nickel sulfate (space group Cmcm) was studied in DFT-r2SCAN, where its bulk modulus K equals 95 GPa.